[RPBE] ReAlSi (space group P4/nmm), (001) surface (remark: on (001), with the saddle 0.58 eV below the gas): RPBE activation energy for CO dissociation from the gas phase = 0.00 eV
[RPBE] (31-1)-oriented monoclinic Zr2Tc2C3 surface (space group C2/m) (remark: on (31−1), nearest to Tc): RPBE activation energy for CO dissociation from the gas phase = 0.02 eV